optB86b-vdW run on antiparallel bilayer HfS2 with AbC AcB stacking, bottom-up stacking notation, uppercase anions (remark: not checked against measurements) finished: theoretical bandgap = 1.11 eV
hybrid DFT (HSE06) run on wz-GaN with a cation-site Er concentration of 16.7%, σ = 0, single SQS configuration, Ga40Er8N48 (remark: this method missed its lab check; 4f levels left out) finished: theoretical bandgap (counting any defect levels) = 3.13 eV
HSE06 on r2SCAN+rVV10 geometries run on polar orthorhombic (Pca21) Hf0.5Zr0.5O2 with Ge on 3.12% of the cation sites, unstressed, one Zr16Hf15GeO64 SQS, +P to −P along the lowest unconstrained path located, 32 f.u. switched finished: theoretical bandgap (at the transition state) = 5.90 eV
r2SCAN+rVV10 run on P21/c HfO2 co-doped with 6.25% La and 3.12% Ce on the cation sublattice, charge-compensated by vacancies on 1.56% of O sites, σ = 0, single SQS configuration, Hf29La2CeO63 (remark: not checked against measurements) finished: theoretical bandgap (counting any defect levels) = 2.08 eV